DFT results

- Mg, (10-11) film, about 11 Å thick, with Cd for the outermost Mg: DFT (PBEsol) near-Fermi-level density of states (DOS, window half-width ≈ 0.2 eV) 0.439 states/eV per atom
- anatase-type ZrO2(110) surface, 7.1 Å slab: DFT-LDA electron affinity 3.0 eV; vs experiment: ZrO2 (phase not stated): electron affinity 2.5 eV
- ordered Cd0.5Hg0.5S0.5Te0.5 (space group #160): Stillinger-Weber (force field) V/N 29 A^3/atom
- GeSi14C (space group P3m1), Ga substituting for Ge, 1 in 4: GFN1-xTB (tight binding) near-Fermi-level density of states (DOS, window half-width ≈ 0.4 eV) 0.107 states/eV per atom
- NbWS4 (space group #8), 2D slab, 1-layer-thick film: PBE+D3(BJ) workfunction 5.9 eV
- Sn3CSi8 (space group #8): PET-OMAD-S (machine-learned potential) bulk elastic modulus 82 GPa
- ScGa (space group #221): DFT (PBEsol) near-Fermi-level density of states (DOS, window half-width ≈ 0.2 eV) 0.470 states/eV per atom, average band velocity magnitude at EF 4.064 10⁵ m/s
- ordered Sb2Se0.5Te2.5(010) surface (space group #12), 8.5 Å slab: DFT (PBE) electron affinity 3.9 eV
- double perovskite LiSr2ReO6(100) surface (space group #87), 11.0 Å slab: DFT (PBEsol) ionisation energy 5.6 eV
- vacancy-ordered double perovskite Rb2PtI6: DFT (r2SCAN) Voigt–Reuss–Hill shear modulus 5.89 GPa, E_VRH 15.20 GPa, stiffness matrix element C11 17.14 GPa, stiffness matrix element C12 9.43 GPa, stiffness matrix element C44 7.84 GPa, Poisson's ratio (Hill) 0.289
- SnSe2, sheet: DFT (PBE) ionisation energy 6.0 eV
- Na2HCl (space group R-3m), (11-20) surface, 7.4 Å film: DFT (PBEsol) geometric slab thickness excluding atomic radii 6.244 angstrom, smallest interatomic separation 2.240 angstrom